First-principles data

When manganese aluminum (Pm-3m, cubic) is calculated with GGA-PBEsol (remark: doubtful: the cell is unstable against strain in DFT), the second-order elastic constant C$_{11}$ is 149.1 GPa, the second-order elastic constant C$_{12}$ is 174.2 GPa and the second-order elastic constant C$_{44}$ is 109.2 GPa. We ran r²SCAN on defect chalcopyrite mercury gallium selenide (+2% axial strain in the [001] direction) and found that its CBM effective mass is 0.14 m_e.